First-principles data

Task: estimate the r2SCAN result for Sr2Ca2Zn2P2BiSb (#8).
Answer: theoretical smallest direct gap 0.444 eV

Task: estimate the r2SCAN+D3(BJ) result for GaSbO4 (#13).
Answer: average electron effective mass 0.23 m_e

Q: What does r2SCAN give for Nb3TiC4 (#65)?
A: The intrinsic resistivity at 300 K is 23 μΩ·cm.

Task: estimate the PBEsol result for CsH2I (#59) (+2.4% biaxial strain in the (001) plane).
Answer: average volume per atom 31 Å³/atom